| crystal | functional | spacing [Å] |
|---|---|---|
| TeO2(101)–Pt(001) interface | r²SCAN+rVV10 | 2.03 |